First-principles data

Crystal	Space group	System	Theory	Remark	Result
HfTa3Si4 (hafnium tantalum silicide)	Pmmn	-	DFT-LDA	-	density of states within about 0.4 eV of the Fermi energy 0.431 states/eV per atom
VNbC2 (vanadium niobium carbide)	P4/mmm	-	DFT (PBE)	-	density of states within about 0.4 eV of the Fermi energy 0.515 states/eV per atom
Pb2Sc2Se5 (lead scandium selenide)	P-3m1	P-3m1 site ordering, fraction of unlike pairs = 43%	DFT (PBE)	doubtful	density of states within about 0.4 eV of the Fermi energy 0.198 states/eV per atom
Ce2SnS5	Pbam	+1% biaxial strain in the (100) plane, other dimensions held	DFT-LDA	doubtful	density of states within about 0.4 eV of the Fermi energy 1.210 states/eV per atom; spin polarization near the Fermi level 64.72 %
TiRu3O8 (titanium ruthenium oxide)	P2/m	-3% (001) biaxial strain, out-of-plane dimension fixed	r2SCAN+D3(BJ)	-	density of states within about 0.4 eV of the Fermi energy 0.537 states/eV per atom
NbZr3O8 (niobium zirconium oxide)	P-4m2	-	revPBE	doubtful	density of states within about 0.4 eV of the Fermi energy 0.255 states/eV per atom
ZrTiNb4N6 (zirconium titanium niobium nitride)	C2	biaxial ε_∥ = -0.8%, (001) plane	r2SCAN meta-GGA	-	density of states within about 0.4 eV of the Fermi energy 0.352 states/eV per atom; strain energy per atom 2.040 meV atom⁻¹; mean in-plane stress σ_∥ (positive = tensile) -3.743 GPa
Ta2Al3C4	P63/mmc	-	PW91	-	density of states within about 0.4 eV of the Fermi energy 0.137 states/eV per atom
anti-Th3P4-type La4Sb3	-	-	r2SCAN meta-GGA	-	density of states within about 0.4 eV of the Fermi energy 0.921 states/eV per atom
FeNbAs2Cl2	P-6m2	ferromagnetic order	DFT (PBEsol)	-	density of states within about 0.4 eV of the Fermi energy 0.547 states/eV per atom; spin polarization near the Fermi level 7.58 %; largest atomic spin magnetic moment 0.313 μB
intermetallic Ti5MoIr6	Pm	-	DFT (PBEsol)	-	density of states within about 0.4 eV of the Fermi energy 0.729 states/eV per atom
CsFe2SiAs	I4mm	no spin	optB88-vdW	-	density of states within about 0.4 eV of the Fermi energy 1.020 states/eV per atom
MoSeO4	P2/m	-	PW91	-	density of states within about 0.4 eV of the Fermi energy 0.371 states/eV per atom; largest atomic spin magnetic moment 1.058 μB
HfTiRu2O8 (hafnium titanium ruthenium oxide)	P2/m	-1.2% axial strain in the [100] direction	DFT (PBE)	doubtful: the average over energy may be far from the value at the Fermi level itself, and can even change the other way	density of states within about 0.4 eV of the Fermi energy 0.661 states/eV per atom
Hf4Co7Ge6 (hafnium cobalt germanide)	Im-3m	+4.5% shear, axes [110] and [001]	DFT-LDA	-	density of states within about 0.4 eV of the Fermi energy 0.471 states/eV per atom
NiGe2 (nickel germanide)	Cmce	biaxial ε_∥ = -2%, (001) plane	vdW-DF-cx	-	density of states within about 0.4 eV of the Fermi energy 0.362 states/eV per atom; mean in-plane stress σ_∥ (positive = tensile) -4.760 GPa
Cr3PO7	R3m	-	DFT (PBEsol)	-	density of states within about 0.4 eV of the Fermi energy 0.289 states/eV per atom; spin polarization near the Fermi level 96.91 %; largest atomic spin magnetic moment 2.311 μB
Bi2Te (bismuth telluride)	P-3m1	with the lattice vectors of Bi2Se	PBE+D3(BJ)	-	density of states within about 0.4 eV of the Fermi energy 0.450 states/eV per atom
TaNbMo2C2	P3m1	P3m1 order with 30% unlike pairs	r2SCAN meta-GGA	-	density of states within about 0.4 eV of the Fermi energy 0.359 states/eV per atom
WTe2 (tungsten telluride)	Pa-3	-	DFT (PBEsol)	-	density of states within about 0.4 eV of the Fermi energy 1.254 states/eV per atom
intermetallic RuCoAl2	P4/mmm	P4/mmm site ordering, fraction of unlike pairs = 67%	DFT (PBEsol)	doubtful	density of states within about 0.4 eV of the Fermi energy 0.561 states/eV per atom
intermetallic Hf3NbFe8	P3m1	+0.8% axial strain in the [0001] direction	DFT (PBE)	-	density of states within about 0.4 eV of the Fermi energy 1.024 states/eV per atom; spin polarization near the Fermi level -8.03 %; largest atomic spin magnetic moment 1.777 μB; strain energy per atom 0.643 meV atom⁻¹; axial stress under uniaxial loading (tensile positive) 1.889 GPa
ZrTaC2 (zirconium tantalum carbide)	P-3m1	-	DFT (PBEsol)	-	density of states within about 0.4 eV of the Fermi energy 0.258 states/eV per atom
AlB5P6	P-62m	at a pressure of 6 GPa	GFN1-xTB (tight binding)	-	density of states within about 0.4 eV of the Fermi energy 0.095 states/eV per atom
W4GaSe8 (tungsten gallium selenide)	F-43m	-	r2SCAN meta-GGA	doubtful	density of states within about 0.4 eV of the Fermi energy 0.382 states/eV per atom
Ta2NbP3 (tantalum niobium phosphide)	P-62c	-	DFT (PBEsol)	-	density of states within about 0.4 eV of the Fermi energy 0.373 states/eV per atom; isotropic shear modulus μ (Hill approximation) 53.94 GPa; E_VRH 146.0 GPa; elastic constant C11 205.7 GPa; elastic constant C12 142.9 GPa; elastic constant C13 130.9 GPa
Hf2Ta3WC6	Cm	+2% biaxial strain in the (001) plane	DFT (PBEsol)	-	density of states within about 0.4 eV of the Fermi energy 0.316 states/eV per atom
ZrCo6Ge3Si3	P-6m2	biaxial ε_∥ = +2%, (0001) plane	DFT-LDA	doubtful: the average over energy may be far from the value at the Fermi level itself, and can even change the other way	density of states within about 0.4 eV of the Fermi energy 0.717 states/eV per atom
CuGe2N3	Cmc2_1	biaxial ε_∥ = -2.4%, (001) plane	DFT (PBE)	-	density of states within about 0.4 eV of the Fermi energy 0.036 states/eV per atom; strain energy per atom 14.99 meV atom⁻¹; mean in-plane stress σ_∥ (positive = tensile) -8.345 GPa
PtNi4Si10 (platinum nickel silicide)	Immm	-	DFT (PBE)	-	density of states within about 0.4 eV of the Fermi energy 0.283 states/eV per atom
NbSi5C6	P3m1	-	r2SCAN+rVV10	-	density of states within about 0.4 eV of the Fermi energy 0.182 states/eV per atom
intermetallic Fe9PtPd2	Cmmm	-	DFT (PBEsol)	-	density of states within about 0.4 eV of the Fermi energy 1.127 states/eV per atom; spin polarization near the Fermi level -45.40 %; largest atomic spin magnetic moment 2.636 μB